Simulation summary

## Ti2NbPt3 in Imma
DFT (PBEsol) results
heat of formation: -0.85 eV atom⁻¹

## triclinic C4 Ge2 Pb1 Si3 Sn2 in P1, no. 1
WC results
remark: doubtful: it includes the strain energy of another functional's geometry
excess enthalpy over a mechanical mixture of Cm Sn3Si3C4Ge2 and Cm Pb3Si3C4Ge2: 31.68 meV per atom

## ScAuZnIn in F-43m
DFT (PBEsol) results
remark: doubtful
electronic density of states near the Fermi level (within about 0.2 eV): 0.354 states/eV per atom
average Fermi velocity: 7.233 10⁵ m/s

## Ta2BP in P63/mmc, neutral P interstitial, 32-atom cell
HSE03 results
electronic density of states near the Fermi level (within about 0.4 eV): 0.255 states/eV per atom